First-principles data

| formula | space group | system | theory | ⁶⁹Ga quadrupolar coupling constant CQ [MHz] | spin density integrated over the atom's Voronoi cell [electrons] |
|---|---|---|---|---|---|
| IGZO | #10 | substitutional Ir impurity at the Ga site (IrGa), Ga and Zn ordered in rows, charge +1, spin 1/2, about Cs symmetry, nucleus: Ga with 5 O at 1.89 to 2.23 Å, 3.16 Å from the atom with the most spin | PBEsol on HSE06 geometries | 9.93 | -0.002 |